Simulation summary

At the DFT (r2SCAN) level, a neutral Ti-on-Ni antisite in TiNiC (P-62m) (27-atom cell, from the pure elements) shows a formation energy of 0.6 eV. According to PBEsol+D3(BJ), a sheet of MgI2 (P3m1) (1 layer) has a calculated band gap of 4.0 eV. At the DFT (PBEsol) level, C substituting for N in Zr2N2S (P-3m1) (1 in 12) shows a substitution energy of 4.1 eV. According to hybrid DFT (HSE06), Sc substituting for Nb in A15 Nb3Al (Pm-3n) (1 in 24) has a substitution energy of -0.1 eV. According to SCAN, a Na-for-Pt substitution (Na_Pt) in L12 Cu3Pt (25% Na doping) has a density of states within about 0.4 eV of the Fermi level of 0.340 states/eV per atom. According to r2SCAN+SOC, a (101)-oriented surface of RhMo4V5 (P4/mmm) (thickness t = 11.9 Å) has a density of states within about 0.2 eV of the Fermi level of 0.919 states/eV per atom. According to rSCAN, a neutral W vacancy in W3Mo3Al2 (R32) (32-atom cell, from the pure elements) (remark: doubtful: it includes the strain energy of another functional's geometry) has a formation energy of 3.5 eV. According to PET-OMAD-S (machine-learned potential), PdPt3Cu4 (Im-3m) has a volume of 13 Å³/atom.